DFT results

CaCu$_6$La$_2$ (P6/mmm) | r2SCAN | E$_f$: -0.1 eV atom⁻¹
La$_2$MgPd$_3$Zn$_4$ (P$\bar{4}$m2) | r2SCAN | E$_f$: -0.6 eV atom⁻¹
Y2Ag3GeTe6 (C2/m) | r²SCAN+rVV10 | E$_f$: -0.7 eV atom⁻¹
F$_8$HfV$_2$ (C2/m) | r²SCAN+U | E$_f$: -3.4 eV atom⁻¹
Ga$_3$O$_{12}$V$_2$Y$_3$ (C2/c) | r²SCAN+U | E$_f$: -3.0 eV atom⁻¹
Be$_3$Cd$_2$F$_{12}$Rb$_2$ (P2$_1$3) | r2SCAN | E$_f$: -3.1 eV atom⁻¹
As$_2$CuK$_3$Rb$_2$ (P6$_3$/mmc) | r²SCAN+rVV10 | E$_f$: -0.4 eV atom⁻¹
MnNi2Pd9 (P4/mmm) | r2SCAN | E$_f$: -0.1 eV atom⁻¹
BiIn$_5$ (Cmmm) | r2SCAN | E$_f$: 0.0 eV atom⁻¹
Bi$_2$La$_6$Sb$_3$Te (C2/m) | r²SCAN+rVV10 | E$_f$: -1.5 eV atom⁻¹
Au$_2$InLa$_2$ (P4/mbm) | r2SCAN | E$_f$: -0.9 eV atom⁻¹
BiPuRb$_2$Te$_4$ (P2/m) | r²SCAN+rVV10 | E$_f$: -1.1 eV atom⁻¹